Calculated properties

formula; space group; case; theory; remark; ionization energy [eV]; measured
sodium yttrium oxide (NaYO2); C2/c; (001) face, outermost layer O, subsurface NaY, from the bulk band edges; DFT (r2SCAN); -; 4.9; -
YAlGeO5; Pbam; (100) surface, ending in 2 O over Ge, 2 O, Y and Al2O2, from the bulk band edges; hybrid DFT (HSE06); -; 8.8; -
Al4Cr2O9; P-3c1; (0001) face, outermost layer Cr, subsurface 3 O, from the bulk band edges; hybrid DFT (HSE06); -; 5.5; -
Ta2VF12; P-1; (010) surface, ending in half a plane of F over Ta, half a plane of F and V, from the bulk band edges; r2SCAN+U+rVV10; -; 6.2; -
CaZn2F6; P-31m; (10-10) face, outermost layer half a plane of CaF2, subsurface Zn, from the bulk band edges; DFT (r2SCAN); -; 8.1; -
CaY2Se2S2; P2/m; (111) face, outermost layer S, subsurface CaY2Se2, from the bulk band edges; r2SCAN+rVV10; -; 5.4; -
h-yttrium indate; -; (10-10) face, outermost layer O, subsurface YInO, O and YInO3, from the bulk band edges; DFT (r2SCAN); -; 5.6; -
diantimony tritelluride (Sb2Te3); C2/m; (001) face, outermost layer 2 Te, subsurface Sb, from the bulk band edges; r2SCAN+rVV10; -; 4.9; -
InAlN2; Pmc2_1; (110) face, outermost layer InAlN2, subsurface InAlN2, from the bulk band edges; DFT (r2SCAN); -; 5.5; -
CuAl3P2Se2; P-4m2; (001) face, outermost layer half a plane of Cu, subsurface Se, from the bulk band edges; DFT (r2SCAN); -; 4.8; -
huntite-type yttrium aluminium borate; -; (01-12) face, outermost layer O, subsurface YBO (out of YAlB2O2) and O, from the bulk band edges; DFT (r2SCAN); -; 7.4; -
huntite-type YSc3(BO3)4; -; (11-23) face, outermost layer half a plane of O, subsurface half a plane of Sc, B, 2 O, 2 O (out of 3 O), half a plane of B, Sc, 2 O, 2 O and B, from the bulk band edges; hybrid DFT (HSE06); -; 7.9; -
Mg2ZnMoN4; I-42m; (112) face, outermost layer N, subsurface Mg2ZnMo, from the bulk band edges; DFT (r2SCAN); -; 6.7; -
CaGa2As2O7; R32; (0001) face, outermost layer half a plane of Ca, subsurface 3 O, from the bulk band edges; hybrid DFT (HSE06); -; 5.5; -
MgH4C4O6; C2/c; (11-1) face, outermost layer MgH, subsurface 2 O, from the bulk band edges; DFT (r2SCAN); -; 6.9; -
rock-salt BaSe; Fm-3m; (110) surface, ending in half a plane of BaSe over BaSe, from the bulk band edges; hybrid DFT (HSE06); -; 4.9; BaSe (cubic, Fm-3m): ionisation energy = 4.7 eV (298 K, photoelectric threshold)
CaCrP2O7; P-1; (001) face, outermost layer CaO, subsurface O, from the bulk band edges; hybrid DFT (HSE06); -; 6.0; -
CsTmCdTe3; Cmcm; (021) surface, ending in half a plane of Tm over Te, from the bulk band edges; r2SCAN+rVV10; 4f levels left out; 4.1; -
BaMn3(P2O7)2; P2_1/c; (10-1) face, outermost layer half a plane of O, subsurface Mn, half a plane of O, half a plane of O, P, half a plane of O and O, from the bulk band edges; hybrid DFT (HSE06); -; 6.6; -
potassium vanadium trioxide (KVO3); Pbcm; (100) face, outermost layer K, subsurface O, from the bulk band edges; hybrid DFT (HSE06); -; 6.1; -
Ca2Ge7O16; P-4b2; (201) face, outermost layer O, subsurface GeO, O, O and GeO, from the bulk band edges; hybrid DFT (HSE06); -; 8.3; -
HgCdTe2; P-4m2; (100) face, outermost layer HgTe, subsurface CdTe, from the bulk band edges; r2SCAN+rVV10; -; 5.3; -
CdZnS2; P-4m2; (100) surface, ending in ZnS over CdS, from the bulk band edges; hybrid DFT (HSE06); -; 6.7; -
Ba3Al2Se6; C2/c; (001) face, outermost layer Ba, subsurface Se, from the bulk band edges; hybrid DFT (HSE06); -; 5.4; -